We ran r²SCAN on the (10-10) surface of Ti4Nb3Pt2 (P-3m1) (7.7 Å film) and found that its calculated band-gap energy is 0.00 eV.
When hexagonal Fe3 Si1 W2 (P63/mmc) is calculated with HSE, the calculated band-gap energy is 0.00 eV.
We ran HISS on a 2D sheet of orthorhombic H3 Na1 O2 (Pbca) (2 ML) and found that its calculated band-gap energy is 6.55 eV.
When trigonal Be1 Mg1 Se2(11-20) surface (P3m1) (film 11.6 angstroms in thickness) is calculated with GLLB-SC, the calculated band-gap energy is 5.38 eV.
We ran mBEEF on rhombohedral Au2 Ca1 Mg1(11-20) surface (R-3m) (film 11.6 angstroms in thickness) and found that its calculated band-gap energy is 0.00 eV.
We ran GGA-PBEsol on triclinic C6 Ge2 Si3 Sn1 (P1) (remark: doubtful: the gap is so narrow that the bands may be crossed or inverted) and found that its calculated band-gap energy is 0.13 eV.
When tetragonal Ag1 B1 Cd1 Hg1 Se4 (I-4) is calculated with optB88-vdW (remark: doubtful: the gap is so narrow that the bands may be crossed or inverted), the calculated band-gap energy is 0.09 eV.
When the (010) surface of Mg2CdSe3 (Cc) (12.7 Å film) is calculated with HSE, the calculated band-gap energy is 3.08 eV.